crystal & case & functional & remark & s-orbital spin population in the atom's PAW sphere [electrons] & p component of the local spin magnetization in the PAW sphere [electrons] & d-orbital spin population in the atom's PAW sphere [electrons] \\
\hline
a-InGaZnO4 cooled at a rate of 3 × 10¹² K/s & In atom (neighbours O at 2.05, 2.12, 2.18, 2.19 and 2.22 Å; nearest metal Zn at 3.06 Å; 4.6 Å from the defect) at an O vacancy holding one H (charge 0; as H on metal; the missing O was bonded to 3 In; nearest metals In at 2.1 Å, In at 2.1 Å, In at 2.2 Å, Zn at 2.9 Å and Ga at 3.5 Å) & HSE06 on r2SCAN geometries & a learned potential made the glass; it may ionize in a larger cell; this form is never the stable one in HSE06 & 0.006 & 0.004 & 0.001 \\